{"compound": "FeCo5Al4", "space_group": "P4/mmm", "system": "(110) surface", "method": "RPBE", "remark": "on (110), next to Al, Co and Fe", "RPBE dissociative adsorption energy of N2 (adjacent fragments) [eV]": -0.22}
{"compound": "LiMgPd2Al2", "space_group": "Pmc2_1", "method": "r²SCAN", "cell volume per atom [Å3/atom]": 15}